{"formula": "Ta8Sn", "sg": "I4/mmm", "case": "(110) surface, 13.9 Å film", "xc": "HSE12s", "work function φ [eV]": 5.02}
{"formula": "MgCu2O3", "sg": "Pmmn", "case": "(010) surface, 9.3 Å film", "xc": "LDA+U", "work function φ [eV]": 5.95}
{"formula": "CuPt2Y (100) surface", "sg": "I4/mmm", "case": "8.2 Å film", "xc": "DFT-r2SCAN", "work function φ [eV]": 3.69}
{"formula": "Mg2Rh6C", "sg": "Fm-3m", "case": "(111) surface, 4.5 Å film", "xc": "r2SCAN+D3(BJ)", "work function φ [eV]": 4.73}
{"formula": "SrRh2Sn2", "sg": "I4/mmm", "case": "(101) surface, 12.3 Å film", "xc": "r2SCAN+SOC", "work function φ [eV]": 4.24}
{"formula": "Cu4NiPt4", "case": "(001)-oriented slab, about 7 Å thick (on the ordered crystal's own axes), with Au for the outermost Cu", "xc": "DFT-PBEsol", "work function φ [eV]": 5.49}
{"formula": "ZrAgAl", "sg": "P63/mmc", "case": "(11-20) surface, 9.1 Å film", "xc": "MS0", "work function φ [eV]": 4.29}
{"formula": "Mo2Pd3", "case": "(001)-oriented slab, about 10 Å thick ({100} on the underlying cubic axes), with Ni for the outermost Pd", "xc": "DFT-PBEsol", "work function φ [eV]": 4.40}